DFT results

| Crystal | Symmetry | Case | Theory | Remark | Result |
|---|---|---|---|---|---|
| Mn-Co-Pt-Pd compound MnCoPt3Pd3 | P-4m2, No. 115 | - | WC | - | density of states N(E) averaged over approximately E_F ± 0.2 eV 1.213 states/eV per atom; spin polarization ratio near the Fermi energy -26.49 %; maximum local spin moment 3.876 μB |
| hexagonal FeSe | P63/mmc | +1.5% biaxial strain in the (0001) plane | PBEsol | - | density of states N(E) averaged over approximately E_F ± 0.2 eV 1.083 states/eV per atom; avg. Fermi velocity v_F 3.049 10⁵ m/s; spin polarization ratio near the Fermi energy -43.82 %; maximum local spin moment 2.386 μB |
| layered perovskite Sr2MoO4 | - | on the lattice of Sr2SnO4 | PBEsol | - | density of states N(E) averaged over approximately E_F ± 0.2 eV 0.364 states/eV per atom; spin polarization ratio near the Fermi energy 25.92 %; maximum local spin moment 0.945 μB |
| Ti2NbN3 (titanium niobium nitride) | P-3m1, No. 164 | - | AM05 | - | density of states N(E) averaged over approximately E_F ± 0.2 eV 0.459 states/eV per atom |
| V9Zr | P-6m2 | - | AM05 | - | density of states N(E) averaged over approximately E_F ± 0.2 eV 1.814 states/eV per atom |
| ε-FeSi-type nickel monosilicide | - | - | WC | - | density of states N(E) averaged over approximately E_F ± 0.2 eV 0.347 states/eV per atom |
| Hf2ZrMoN4 (hafnium zirconium molybdenum nitride) | P3m1, No. 156 | +2.4% uniaxial strain along [11-20] | PBEsol | - | density of states N(E) averaged over approximately E_F ± 0.2 eV 0.376 states/eV per atom; strain energy per atom 6.671 meV/atom; uniaxial stress (tension positive) 8.361 GPa |
| ZnGeN2 | Ima2 | at 5 GPa | r2SCAN | - | density of states N(E) averaged over approximately E_F ± 0.2 eV 0.078 states/eV per atom |
| Fe-Ni-Cd-Zn compound FeNiCdZn | Pmm2, No. 25 | -1.2% biaxial strain in the (001) plane | PBE | - | density of states N(E) averaged over approximately E_F ± 0.2 eV 0.613 states/eV per atom; avg. Fermi velocity v_F 3.519 10⁵ m/s; spin polarization ratio near the Fermi energy -46.72 %; maximum local spin moment 2.641 μB; strain energy per atom 2.444 meV/atom; ⟨σ_∥⟩ (tension positive) -1.987 GPa |
| LaNi2P2 (lanthanum nickel phosphide) | I4/mmm, No. 139 | - | PBE | - | density of states N(E) averaged over approximately E_F ± 0.2 eV 0.389 states/eV per atom; direction-averaged Drude plasma frequency 3.924 eV; bare in-plane plasma frequency ω_p,ab 3.732 eV; Drude plasma frequency for light polarized along c 4.283 eV; orientation-averaged ρλ product 15.57 10⁻¹⁶ Ω m²; resistivity–mean free path product in the basal plane 17.36 10⁻¹⁶ Ω m² |
| In3AuP4 (indium gold phosphide) | Pmmm, No. 47 | - | RPBE | - | density of states N(E) averaged over approximately E_F ± 0.2 eV 0.361 states/eV per atom |
| KSnH3 (potassium tin hydride) | Pm-3m, No. 221 | - | LDA (VWN) | doubtful | density of states N(E) averaged over approximately E_F ± 0.2 eV 0.132 states/eV per atom |